DFT results

1. C7H6As2 (P21): MS0 (remark: doubtful) hole mass (harmonic mean over directions) 8.017 m_e
2. SrIrIn2 (Cmcm): r2SCAN meta-GGA density of states within about 0.2 eV of the Fermi level 0.480 states/eV per atom
3. Ca2N2Cl (C2/c): mBEEF density of states within about 0.2 eV of the Fermi level 0.303 states/eV per atom
4. La3TiSb5 (P6_3/mcm): HSE06 hybrid DFT calculated band gap 0.00 eV
5. Heusler TiRu2Al (Fm-3m): rVV10 bulk modulus 206 GPa
6. ordered GeSe0.5Te0.5, nanosheet, -0.75% biaxial strain in its plane: vdW-DF-cx energy relative to the unstrained cell 1.152 meV/atom, mean in-plane stress, positive in tension -0.512 N/m
7. ordered ScCo2Sn0.5Ge0.5 (P4/nmm): DFT (PBEsol) lowest optical phonon at the zone centre (negative if imaginary) 87.27 cm⁻¹
8. Na2RbAsF6 (Fm-3m): GW (G₀W₀@PBEsol) onset of strong absorption (10 per μm) 5.535 eV, reflectance at 589 nm 3.178 %, refractive index at 589 nm 1.434, extinction coefficient at 589 nm 0.000, refractive index at 193 nm 1.585, extinction coefficient at 193 nm 0.167
9. Ti2WB2 (P4/mbm): DFT (PBEsol) lattice constant a 5.984 Å, lattice constant c 3.147 Å, density 8.876 g/cm³, mean distance to the nearest neighbour 2.167 Å
10. V2Cr2C3 (C2/m), +0.5% biaxial strain in the (001) plane: MACE-MPA-0 (machine-learned potential) energy relative to the unstrained cell 0.808 meV/atom, mean in-plane stress, positive in tension 2.715 GPa
11. ZrPtSi (Pnma), +2% uniaxial strain along [001], other dimensions held: r2SCAN+SOC energy relative to the unstrained cell 7.102 meV/atom, uniaxial stress, positive in tension 6.732 GPa
12. FeCoAl2 (P4/mmm): r2SCAN meta-GGA (remark: doubtful: it relaxed to a cell whose proportions differ from the given one's by over 8%) volume 12.0 Å³ per atom